Calculated properties

formula; case; method; remark; result
atomic H on Co–Si-terminated CoSi(100) in the presence of 15.4 preadsorbed H per nm²; simulation cell of 1.17 nm² in the surface plane; rev-vdW-DF2; -; "q_Bader(ads) -0.28 e; ΔΦ (after minus before adsorption) 0.00 eV; wavenumber of the stiffest harmonic adsorbate mode 1190 cm^-1"
CHCHCHCHCHCO/Rh(100); -; rev-vdW-DF2; -; "q_Bader(ads) -0.86 e; ΔΦ upon adsorption (1 adsorbate per 1.16 nm²) -0.64 eV; wavenumber of the stiffest harmonic adsorbate mode 3036 cm^-1"
SiHI2(ads) on NiSi2(111) (Si-term., 5.2 CH2CHCH2/nm² preadsorbed); simulation cell of 1.15 nm² in the surface plane; rev-vdW-DF2; "the layer rearranges into a higher form than its reference, and a lower one may exist; the layer has a lower arrangement that the search missed; the search may have missed a lower arrangement of the layer"; "q_Bader(ads) -0.20 e; ΔΦ (after minus before adsorption) 0.44 eV; wavenumber of the stiffest harmonic adsorbate mode 2196 cm^-1"
NH2 adsorbed on Ir(111) precovered with 2.5 Me-amd per nm²; 1.61 nm² cell, Me-amd: N,N'-dimethylacetamidinate; rev-vdW-DF2; -; "q_Bader(ads) -0.27 e; ΔΦ (after minus before adsorption) -0.15 eV; wavenumber of the stiffest harmonic adsorbate mode 3406 cm^-1"